rVV10 predicts that orthorhombic WReSSe3 (space group Pmn21) has a cell volume per atom of 21 Å3/atom.

r2SCAN meta-GGA gives tetragonal cobalt aluminum silicide (Co2AlSi) (space group P4/mmm) a D_calc of 6.637 g/cm^3, a mean nearest-neighbor separation of 2.413 Å, a mean Si–neighbor distance (8 nearest neighbors) of 2.413 Å and a mean Al–neighbor distance (8 nearest neighbors) of 2.413 Å.

r²SCAN+D3(BJ) predicts that monoclinic ordered Sn0.5Ge0.5Se2 (space group C2/m) (-1.5% equibiaxial strain in (100)) has a cell parameter a of 13.97 Å, a b lattice parameter of 3.661 Å, a lattice constant c of 6.345 Å, a D_calc of 5.809 g/cm^3, a mean nearest-neighbor separation of 2.580 Å and a shortest Se–neighbor distance in the first coordination shell of 2.552 Å.

BLYP gives cubic CuAuSn intermetallic (space group F-43m) (remark: doubtful: it includes the strain energy of another functional's geometry) a heat of formation of 0.1 eV atom⁻¹.

PBEsol+U predicts that rhombohedral ordered NiZr0.5Ti0.5O3 (space group R3) (remark: doubtful: it includes the strain energy of another functional's geometry) has an enthalpy of mixing ΔH_mix from the R-3 end members NiTiO3 and NiZrO3 of -1.360 meV/atom.

r2SCAN meta-GGA gives gallium nitride (GaN) (+2% equibiaxial strain in (10-10)) a lattice constant c of 5.287 Å, a D_calc of 5.947 g/cm^3, a mean nearest-neighbor separation of 1.953 Å, a shortest Ga–neighbor distance in the first coordination shell of 1.953 Å, a distance from gallium to the furthest atom in its first coordination sphere of 1.981 Å and a strain perpendicular to the (10-10) plane of -1.192 %. In the lab, unstrained GaN (hexagonal, P63mc) shows a = 3.19, c = 5.18 Å. In the lab, unstrained GaN (wurtzite, P63mc) shows a density of 6.095 g/cm³ (300 K).

DD-r²SCANH gives tetragonal ZnSiN2 (space group I-42d) (+0.5% equibiaxial strain in (001)) a theoretical band gap Eg of 5.2 eV.

LDA+SOC predicts that IrCo (space group Fddd) has an electronic DOS in a window of about ±0.4 eV centered on the Fermi energy of 1.422 states/eV per atom, a maximum spin magnetic moment on a single atom of 0.787 μ_B and a maximum on-site orbital magnetic moment (absolute value) of 0.042 μ_B.